melt-quenched amorphous InGaZnO₄ (quench rate 3 K/ps), O atom (bonded to 2 In, 1 Ga and 1 Zn at 1.93 to 2.22 Å), melt-quench model no. 2, without defects
functional: r2SCAN with semicore states
remark: such values missed their lab check; a learned potential made the glass
¹⁷O quadrupolar coupling constant C_Q: 2.39 MHz